First-principles data

| Crystal | System | Theory | Shortest hydrogen bond (O-H···N, from the surface's H to the acceptor) [Å] | Largest change in Ti-N bond length on adsorption [Å] | Largest change in Ti-C bond length on adsorption [Å] | Largest change in C-N bond length on adsorption [Å] |
|---|---|---|---|---|---|---|
| TiCp(NMe2)3 adsorbed on α-cristobalite SiO2(101) with 4.9 single silanols per nm² | coverage 0.61 per nm², intact | r2SCAN+rVV10 | 1.78 | 0.051 | -0.028 | 0.010 |